Simulation summary

compound, functional, remark, lowest-barrier direction's hop activation energy [eV], E_a for exchange with a surface atom [eV]
individual Ni adatom on Cu(100) at +1.5% (tensile) in-plane biaxial strain, r2SCAN+rVV10, not checked against measurements, 0.715, 0.653